Computed values

## TbPdSb in P63/mmc
r²SCAN results
states at Fermi level with spin-orbit coupling: 0.30 per eV per atom

## Hg2GeS4 in I-42m
HSE06 results
calculated band gap: 2.08 eV

## SrMg2NiF8 in Cmmm
r2SCAN+U results
formation energy: -3.47 eV/atom

## Cs3Au2Br in Immm
r²SCAN results
volume: 48.5 Å³/atom